Simulation summary

crystal & case & method & remark & log₁₀ of the second-order rate constant (cm³ molecule⁻¹ s⁻¹) in the infinite-pressure limit at 100 °C & log₁₀ of the second-order rate constant (cm³ molecule⁻¹ s⁻¹) in the infinite-pressure limit at 200 °C & log₁₀ of the second-order rate constant (cm³ molecule⁻¹ s⁻¹) in the infinite-pressure limit at 300 °C & log₁₀ of the second-order rate constant (cm³ molecule⁻¹ s⁻¹) in the infinite-pressure limit at 400 °C \\
\hline
the gas-phase reaction H2O + cyclo[OSiH2OSiH2] → HOSiH2OSiH2OH & second reactant: a molecular model of a siloxane ring of two Si; surface modeled: silica & transition-state theory with Eckart tunneling on CCSD(T)//ωB97X-D3(BJ) & not checked against measurements & -20.3 & -18.8 & -17.7 & -16.9 \\